Simulation summary

r2SCAN with half a core hole run on a-InGaO (In:Ga = 1:5), O atom (of those within 4 Å) whose 1s level changes most at an O vacancy (charge +2) (remark: such values missed their lab check; a learned potential made the glass; some sites aren't minima in HSE06; most sites include a lasting rearrangement of the glass) finished: shift of the centroid of the O K-edge absorption (relative to the same atom without the defect, mean over 38 sites) = -0.28 eV, shift of the centroid of the O K-edge absorption (relative to the same atom without the defect, lowest of 38 sites) = -0.97 eV, shift of the centroid of the O K-edge absorption (relative to the same atom without the defect, highest of 38 sites) = 0.27 eV, scatter (1σ) of the shift of the centroid of the O K-edge absorption (over 38 sites) = 0.28 eV, shift of the centroid of the O K-edge absorption (relative to the same atom without the defect, mean over the 4 sites where it's bonded to 2 Ga) = -0.59 eV, shift of the centroid of the O K-edge absorption (relative to the same atom without the defect, mean over the 20 sites where it's bonded to 3 Ga) = -0.23 eV